First-principles data

We ran r2SCAN+U on UW3O11 in Pmma and found that its number of electrons in occupied 6d states per U atom is 1.5, its occupied U 6d band centre relative to EF is -6.20 eV, its number of electrons in occupied 5f states per U atom is 2.5, its occupied U 5f band centre relative to EF is -3.52 eV, its number of electrons in occupied 5d states per W atom is 3.1 and its occupied W 5d band centre relative to EF is -6.24 eV.